Computed values

Ge4TeSeS4 in P1 by PBEsol → formation energy from the elements -0.16 eV/atom
Ag2HgHfSTe3 in Cm, No. 8 by PBEsol → formation energy from the elements -0.29 eV/atom
chalcopyrite CdGeP2 by LDA → formation energy from the elements -0.09 eV/atom; vs experiment: formation enthalpy -97.2 kJ/mol
GaZrCN in R3m, No. 160 by RPA@r²SCAN → formation energy from the elements -0.43 eV/atom
BeZnGe2N4 in I-4 by PBEsol → formation energy from the elements -0.49 eV/atom
Zr2TiHfN4 in P3m1 by PET-OMat-S (machine-learned potential) → formation energy from the elements -1.71 eV/atom
CaCu5 in F-43m by PBEsol → formation energy from the elements -0.03 eV/atom
Hf6CuAg5 in Cmm2, No. 35 by PET-MAD-S 1.6 (machine-learned potential) → formation energy from the elements -0.10 eV/atom
Cd4LaY in F-43m by r²SCAN → formation energy from the elements -0.35 eV/atom
Na2LaBiTe2S2 in P2/m, No. 10 by r²SCAN → formation energy from the elements -1.30 eV/atom
Ru2PtIn in I4/mmm, No. 139 by PET-MAD-S 1.6 (machine-learned potential) → formation energy from the elements 0.14 eV/atom
MgZrIrTl in F-43m, No. 216 by BLYP → formation energy from the elements -0.20 eV/atom
Cd2ZnSeTe2 in Cmc2_1, No. 36 by HSE06 → formation energy from the elements -0.66 eV/atom
Na2TiF6 in P-31m, No. 162 by RPA@r²SCAN → formation energy from the elements -3.32 eV/atom
Au3Cu in Cmmm, No. 65 by MS-PBEl (remark: doubtful: it includes the strain energy of another functional's geometry) → formation energy from the elements -0.01 eV/atom; vs experiment: Au3Cu (phase not stated): formation enthalpy -0.0417 eV/atom (298 K)
BaCF in C2/m, No. 12 by PET-MAD-S 1.6 (machine-learned potential) → formation energy from the elements -2.19 eV/atom